First-principles data

a-MoO<sub>3</sub> with 4.1 OH/nm² (Mo native oxide model), tricarbonyl(trimethylenemethane)ruthenium adsorbed on a full inhibitor layer of acetic acid (bound by AcOH + OH* → C2H3O2* + H2O; 4.1 per nm²), 1.46 nm² cell, gas at 10 Pa
functional: transition-state theory on rev-vdW-DF2//r2SCAN+rVV10
remark: not checked against measurements; a structure isn't fully relaxed; one patch of a glass that a learned potential made; the reference layer relaxed to a lower form; with estimated vibrations
log10 of the fractional coverage of physisorbed or chemisorbed intact molecules in equilibrium with the gas at 250 °C, not counting reactions: -10.0

wurtzite AlN with Sr on 12.5% of the cation sites and Ge on 12.5% of the cation sites, stress-free, one quasi-random Al36Sr6Ge6N48 cell
functional: r2SCAN+rVV10
ECN(Al): 3.8
average bond distance of Al to its bonded neighbors: 1.902 Å
ECN(Ge): 3.9
average bond distance of Ge to its bonded neighbors: 1.890 Å
ECN(Sr): 4.2
average bond distance of Sr to its bonded neighbors: 2.373 Å

pseudomorphic Pd on Ta(110)
functional: DFT-PBEsol
remark: the same calculation in r2SCAN+rVV10 missed its lab check on wetting
formation energy per atom of monolayer 1 relative to the unstrained bulk metal (negative = wetting): -1.09 eV
incremental formation energy per atom of layer 2 vs. unstrained bulk metal: 0.33 eV
incremental formation energy per atom of layer 3 vs. unstrained bulk metal: 0.19 eV
Δγ = (E<sub>ML</sub>/sub − E<sub>sub</sub> − N E<sub>bulk</sub>)/A: -2.30 J/m^2
cohesive energy per atom of the first monolayer on the substrate, including film–substrate bonding, vs. free atoms (positive = bound): 5.54 eV
E<sub>buried</sub> − E<sub>overlayer</sub> per film atom, for the first monolayer under the top substrate layer: 0.90 eV

N<sub>2</sub>H<sub>4</sub>* decomposition to 2 NH<sub>2</sub>* on the acetylacetonate-covered Ru(0001) surface (1.9 ligands/nm²), 1.59 nm² cell, acac: acetylacetonate
functional: harmonic transition-state theory on r2SCAN+rVV10//rev-vdW-DF2
remark: the same calculation in rev-vdW-DF2 missed its lab check on clean surfaces' barriers; any barrier to entering the layer is left out
decadic logarithm of the reactive sticking coefficient at 300 °C in the absence of blocking by the layer: 0.0

bare W(110), (diisopropylamino)silane adsorbed on a full inhibitor layer of butanethiol (bound by BuSH → C4H9* + S* + ½ H2; 2.7 per nm²), 1.48 nm² cell
functional: transition-state theory on rev-vdW-DF2//r2SCAN+rVV10
remark: not checked against measurements; the inhibitors move aside, over an unknown barrier; with estimated vibrations
Arrhenius activation energy for molecular desorption (250 °C): 1.19 eV
log10 of the first-order rate constant for molecular desorption in s⁻¹ at 150 °C: 4.5
log10 of the first-order rate constant for molecular desorption in s⁻¹ at 250 °C: 7.3
log10 of the first-order rate constant for molecular desorption in s⁻¹ at 350 °C: 9.1

monoclinic ZrO2 (P21/c), La on Zr's site, charge 0, spin 1/2, about C1 symmetry, nucleus: Zr with 7 O at 2.03 to 2.33 Å, 3.93 Å from the atom with the most spin
functional: PBEsol on HSE06 geometries
remark: a lower, rearranged state exists; the isotropic part is numerically unsure by about 3 MHz; the isotropic part lacks core polarization
isotropic component of the ⁹¹Zr hyperfine tensor: -2.64 MHz

amorphous In-Ga-Zn oxide (In:Ga:Zn = 2:1:1), Zn atom (bonded to 5 O; to 4 O without the defect; 2.99 Å from the defect) at an O vacancy (charge +2; the missing O was bonded to 2 In and 1 Ga; nearest metals In at 2.2 Å, Ga at 2.7 Å, Zn at 2.7 Å, In at 2.7 Å and Zn at 3.0 Å)
functional: DFT-r2SCAN
remark: not checked against measurements; a learned potential made the glass; without the cell's charged background, about 0.2 eV higher per unit of positive charge; with the core hole its sign may differ
initial-state contribution to the Zn 1s binding energy shift from the average over Zn atoms in the defect-free film: -0.51 eV
initial-state Zn 1s core-level binding energy shift relative to the same atom in the defect-free structure: -0.18 eV

BaRu<sub>2</sub>Ge<sub>2</sub> (Fddd, #70), r2SCAN structure, axes a < b < c
functional: LAK
Fermi velocity averaged over the Fermi surface: 3.15 ×10⁵ m/s

gas-phase dissociation CuCp(NMe3) → Cu(NMe3) + Cp
functional: B2GP-PLYP-D3(BJ)//ωB97X-D3(BJ)
remark: not checked against measurements
bond dissociation energy D_0: 3.39 eV

the first transition state in the aqueous cleavage of the Si-Cl bond of Si(OSiH3)3-Cl (a cluster model of SiO2 with leftover Cl) by HF2⁻, 3 further explicit waters, etchant at 1 mol/L, associative path; at this point: Si-F forms
functional: B3LYP-D4/C-PCM
silicon–chlorine separation along the bond to the leaving group: 2.137 Å
magnitude of the unstable-mode frequency: 112 cm⁻¹
length of the partially formed Si-F bond: 2.349 Å
entering group–reaction centre–leaving group angle: 178 deg

gas-phase dissociative electron attachment e⁻ + SiMe3(OEt) → SiMe3 + OEt⁻
functional: B2GP-PLYP-D3(BJ)//ωB97X-D3(BJ)
remark: not checked against measurements
reaction threshold energy from thermochemistry at 0 K: 3.42 eV

*MoOBr<sub>3</sub> → *MoBr<sub>3</sub> + *O over Mo(111)
functional: r2SCAN+rVV10//rev-vdW-DF2
remark: the same calculation in rev-vdW-DF2 missed its lab check; only an estimate, as no saddle converged; further bonds break past the saddle
barrier height from the adsorbed reactant to the transition state: 0.03 eV

H interstitial near the amorphous SiO<sub>2</sub>/amorphous InGaZnO<sub>4</sub> interface, 0.9 Å into the amorphous InGaZnO4 from interface 1, bonded to 1 O at charge +1, bonded to 2 Ga at charge -1, Fermi level at the VBM of amorphous InGaZnO4, against H2 molecules
functional: DFT-r2SCAN
remark: one site in one model; not checked against measurements
formation energy of the defect with charge q = +1: -2.33 eV
formation energy of the defect with charge q = 0: 2.31 eV
formation energy of the defect with charge q = -1: 3.15 eV

HfSiO4 (I41/amd), Y on Hf's site
functional: DFT-HSE06
remark: a lower state may be missing; a further charge may be stable; not checked against measurements
highest stable charge state: 1 e
minimum stable charge state: -1 e

amorphous In-Ga-O with In:Ga = 2:1, O atom (neighbours Ga at 1.90 Å (which has 4 O), In at 2.04 Å (4 O), In at 2.21 Å (6 O), In at 2.48 Å (6 O); 3.36 Å from the defect) at an O vacancy (charge +1; the missing O was bonded to 3 In and 1 Ga; nearest metals In at 1.9 Å, In at 2.1 Å, Ga at 2.2 Å, In at 2.7 Å and Ga at 3.3 Å)
functional: HSE06 on r2SCAN geometries
remark: a learned potential made the glass; this form is never the stable one in HSE06
s-like net spin within the atom's PAW radius: 0.005 electrons
l = 1 projected spin population in the atom's PAW augmentation sphere: 0.049 electrons

amorphous HfO<sub>2</sub> surface bearing 6.7 OH groups per nm², reaction [C6H5S]* + HfCl4 → Cl* + [C6H5S]HfCl3 at a full inhibitor layer of benzenethiol (bound by PhSH + OH* → C6H5S* + H2O; 4.2 per nm²), less one molecule per cell,, 1.19 nm² cell, gas at 10 Pa
functional: transition-state theory on HSE06-D3(BJ)//r2SCAN+rVV10
remark: not checked against measurements; in the adsorbed product the ligand only bridges to the surface; one patch of a glass that a learned potential made; with estimated vibrations
−k<sub>B</sub> d ln k<sub>des</sub>/d(1/T) of the gaseous product at 250 °C: 1.19 eV
base-10 logarithm of the product desorption rate constant in s⁻¹ at 250 °C: 8.6

NH adlayer on the Ir(211) surface, 1.09 nm² cell
functional: r2SCAN+rVV10//rev-vdW-DF2
average formation energy per adsorbate at a coverage of 14.6 nm⁻², relative to gas-phase NH<sub>3</sub> and H<sub>2</sub>: 0.64 eV
average formation energy per adsorbate at a coverage of 16.4 nm⁻², relative to gas-phase NH<sub>3</sub> and H<sub>2</sub>: 0.75 eV

dissociative ionization of gaseous Sn(OH)<sub>2</sub> to Sn(OH)⁺ + OH + 2e⁻ by electron impact
functional: ωB97M-V//ωB97X-D3(BJ)
remark: not checked against measurements
reaction threshold energy from thermochemistry at 0 K: 10.76 eV

pre-reaction complex for the gas-phase reaction MoO<sub>2</sub>Br<sub>2</sub> + HOSiH<sub>2</sub>OSiH<sub>2</sub>OH → MoO(OSiH<sub>2</sub>OSiH<sub>2</sub>OH)(OH)Br<sub>2</sub>, singlet; path: proton relay through the neighboring OH; second reactant: a molecular model of a pair of neighbouring silanols; surface modeled: silica
functional: ωB97M-V//ωB97X-D3(BJ)
remark: not checked against measurements
enthalpy relative to the separated reactants at 298 K: -53.1 kJ mol⁻¹

InGaZnO<sub>4</sub> in the amorphous state, O atom (bonded to 2 In, 1 Ga and 1 Zn; 3.19 Å from the defect) at an O vacancy holding one H (charge +1; as H on metal; the missing O was bonded to 3 In and 1 Ga; nearest metals In at 2.1 Å, In at 2.2 Å, Ga at 2.3 Å, In at 2.3 Å and Ga at 3.3 Å)
functional: DFT-r2SCAN
remark: not checked against measurements; a learned potential made the glass; without the cell's charged background, about 0.2 eV higher per unit of positive charge; with the core hole its sign may differ
initial-state contribution to the O 1s binding energy shift from the average over O atoms in the defect-free film: 0.75 eV
initial-state O 1s core-level binding energy shift relative to the same atom in the defect-free structure: 0.07 eV

gas-phase ion-pair formation e⁻ + C7F8 → C7F7⁺ (SMILES F[C](F)c1c(F)c(F)c(F)c(F)c1F) + F⁻ + e⁻, parent molecule: octafluorotoluene
functional: B2GP-PLYP-D3(BJ)//ωB97X-D3(BJ)
remark: not checked against measurements
reaction threshold energy from thermochemistry at 0 K: 9.09 eV

gas-phase abstraction Ir(MeCp)(chd) + H → Ir(cyclo[C(CH2)CHCHCHCH])(chd) + H2, chd: 1,3-cyclohexadiene
functional: PW6B95-D3(BJ)//ωB97X-D3(BJ)
remark: the same calculation in ωB97M-V missed its lab check on activation energies
enthalpic barrier at 298 K from infinitely separated reactants along the doublet reaction path: 18.7 kJ mol⁻¹

O-substituted monolayer MoS<sub>2</sub> (0.7 S replaced per nm², 2 O per replaced S), 1.40 nm² cell
functional: r2SCAN+rVV10
mean net atomic charge (Bader) before modification, surface S that gains 1 added O neighbours: -0.66 e
mean net atomic charge (Bader) after modification, surface S with 1 added O neighbors: 0.55 e
mean S–Mo back-bond length before modification, for back bonds that stay intact, surface S bonded to 1 of the added O: 2.403 Å
mean d(S–Mo) of intact back bonds, post-modification, surface S with 1 added O: 2.375 Å

amorphous In-Ga-Zn oxide (In:Ga:Zn = 4:2:3), Ga atom (bonded to 5 O; 3.73 Å from the defect) at an O vacancy holding one H (charge +1; as H on metal; the missing O was bonded to 3 In; nearest metals In at 2.1 Å, In at 2.2 Å, In at 2.4 Å, In at 3.1 Å and In at 3.2 Å)
functional: HSE06 on r2SCAN geometries
remark: such values missed their lab check; a learned potential made the glass
quadrupole interaction constant C_Q of the ⁷¹Ga nucleus: -12.8 MHz